{"compound": "MgHg3S4", "space_group": "P-43m", "method": "GW (G0W0@r2SCAN)", "theoretical smallest direct band-gap energy E_g,dir [eV]": 1.48, "VBM quasiparticle weight Z": 0.74, "quasiparticle renormalization factor Z at the CBM": 0.78, "theoretical E_g (with SOC) [eV]": 1.44, "theoretical E_g^dir (with SOC) [eV]": 1.44}
{"compound": "Ag3TaSe2S2", "space_group": "Cmm2", "method": "HSE06", "theoretical smallest direct band-gap energy E_g,dir [eV]": 3.06, "theoretical E_g (with SOC) [eV]": 2.54, "theoretical E_g^dir (with SOC) [eV]": 3.02}
{"compound": "Cd3Al2Si3O12 garnet", "method": "HSE06", "theoretical smallest direct band-gap energy E_g,dir [eV]": 5.07, "theoretical E_g (with SOC) [eV]": 4.96}
{"compound": "K3SrNi2F9", "space_group": "P-3m1", "method": "HSE06", "theoretical smallest direct band-gap energy E_g,dir [eV]": 6.55}
{"compound": "LiCoAsO4", "space_group": "P21/m", "method": "HSE06", "theoretical smallest direct band-gap energy E_g,dir [eV]": 4.09}
{"compound": "PbPdIO6", "space_group": "C2", "method": "HSE06", "theoretical smallest direct band-gap energy E_g,dir [eV]": 2.17}
{"compound": "Rb2NaPbF6", "space_group": "I4/m", "method": "r2SCAN", "theoretical smallest direct band-gap energy E_g,dir [eV]": 0.65, "theoretical E_g (with SOC) [eV]": 0.40}
{"compound": "PbMgNiF6", "space_group": "P-31c", "method": "r2SCAN+U", "theoretical smallest direct band-gap energy E_g,dir [eV]": 4.90, "theoretical E_g (with SOC) [eV]": 4.54}
{"compound": "Li2CaGeO4", "space_group": "I-42m", "method": "GW (G0W0@r2SCAN)", "theoretical smallest direct band-gap energy E_g,dir [eV]": 7.39, "VBM quasiparticle weight Z": 0.79, "quasiparticle renormalization factor Z at the CBM": 0.85, "theoretical E_g (with SOC) [eV]": 7.33, "theoretical E_g^dir (with SOC) [eV]": 7.38}
{"compound": "RbLiAc2O4", "space_group": "Cmcm", "method": "r2SCAN", "theoretical smallest direct band-gap energy E_g,dir [eV]": 3.65, "theoretical E_g (with SOC) [eV]": 3.30}
{"compound": "Bi2CuPtO6", "space_group": "P2_1/c", "method": "HSE06", "theoretical smallest direct band-gap energy E_g,dir [eV]": 2.01, "theoretical E_g (with SOC) [eV]": 1.95}
{"compound": "La2Mg3SiP6", "space_group": "Pnma", "method": "HSE06", "theoretical smallest direct band-gap energy E_g,dir [eV]": 0.67, "theoretical E_g (with SOC) [eV]": 0.63}